DFT results

According to DFT-r2SCAN, SrAg6Sb2 (space group P4/mmm) has a modulus of elasticity in shear of 12.9 GPa, a Young's modulus of 36.1 GPa, a Poisson's ratio of 0.40, a ρ of 7.99 g/cm3, a bulk modulus of 56.3 GPa and a universal anisotropic index of 2.5.
According to DFT-r2SCAN, YPt3Si (space group P4mm) has a modulus of elasticity in shear of 73.4 GPa, a Young's modulus of 193 GPa, a Poisson's ratio of 0.32, a ρ of 13.2 g/cm3, a bulk modulus of 174 GPa and a universal anisotropic index of 0.13.
At the r2SCAN+rVV10 level, C10H10CaO8S2 (space group P-1) shows a modulus of elasticity in shear of 7.1 GPa, a Young's modulus of 19.6 GPa, a Poisson's ratio of 0.38, a ρ of 1.80 g/cm3, a bulk modulus of 24.0 GPa and a universal anisotropic index of 4.1.
At the DFT-r2SCAN level, Fe5Al6 (space group Immm) shows a modulus of elasticity in shear of 79.4 GPa, a Young's modulus of 198 GPa, a Poisson's ratio of 0.24, a ρ of 5.02 g/cm3, a bulk modulus of 128 GPa and a universal anisotropic index of 0.32.
According to r2SCAN+rVV10, KAlSb4 (space group Pnma) has a modulus of elasticity in shear of 18.1 GPa, a Young's modulus of 44.0 GPa, a Poisson's ratio of 0.22, a ρ of 4.66 g/cm3, a bulk modulus of 24.9 GPa and a universal anisotropic index of 0.37.
At the r2SCAN+U level, gadolinium chromium borate (GdCr3(BO3)4) (space group R32) shows a modulus of elasticity in shear of 73.9 GPa, a Young's modulus of 196 GPa, a Poisson's ratio of 0.33, a ρ of 4.66 g/cm3, a bulk modulus of 183 GPa and a universal anisotropic index of 1.9.
At the DFT-r2SCAN level, Ca5Pt2Ga (space group I4/mcm) shows a modulus of elasticity in shear of 22.7 GPa, a Young's modulus of 58.1 GPa, a Poisson's ratio of 0.28, a ρ of 5.15 g/cm3, a bulk modulus of 43.4 GPa and a universal anisotropic index of 0.37.
According to DFT-r2SCAN, Ba4Rh2In3 (space group C2/m) has a modulus of elasticity in shear of 12.7 GPa, a Young's modulus of 33.2 GPa, a Poisson's ratio of 0.31, a ρ of 6.08 g/cm3, a bulk modulus of 28.4 GPa and a universal anisotropic index of 1.7.
At the DFT-r2SCAN level, Pd5InTe (space group P4/mmm) shows a modulus of elasticity in shear of 37.7 GPa, a Young's modulus of 104 GPa, a Poisson's ratio of 0.38, a ρ of 10.5 g/cm3, a bulk modulus of 138 GPa and a universal anisotropic index of 1.1.
According to DFT-r2SCAN, MnAgZn3 (space group Cmcm) has a modulus of elasticity in shear of 53.3 GPa, a Young's modulus of 136 GPa, a Poisson's ratio of 0.27, a ρ of 8.02 g/cm3, a bulk modulus of 99.3 GPa and a universal anisotropic index of 0.23.
According to DFT-r2SCAN, NbCoIr2 (space group Amm2) has a modulus of elasticity in shear of 150 GPa, a Young's modulus of 382 GPa, a Poisson's ratio of 0.27, a ρ of 15.7 g/cm3, a bulk modulus of 280 GPa and a universal anisotropic index of 0.10.
At the r2SCAN+U level, LaCo3O6 (space group C2/m) shows a modulus of elasticity in shear of 80.8 GPa, a Young's modulus of 208 GPa, a Poisson's ratio of 0.29, a ρ of 5.90 g/cm3, a bulk modulus of 162 GPa and a universal anisotropic index of 1.4.